First-principles data

PbZrO3 in #55, W on the Pb site, on the 4h site with 8 O neighbours at a mean 2.73 Å by r2SCAN meta-GGA (remark: this charge state isn't settled) → nearest-neighbour distance dNN of W (neighbour: O), charge +4 1.85 Å, distance of the W atom from the lattice site, charge +4 0.52 Å, nearest-neighbour distance dNN of W (neighbour: O), charge +2 2.01 Å, distance of the W atom from the lattice site, charge +2 0.79 Å, nearest-neighbour distance dNN of W (neighbour: O), charge -1 2.04 Å, distance of the W atom from the lattice site, charge -1 1.35 Å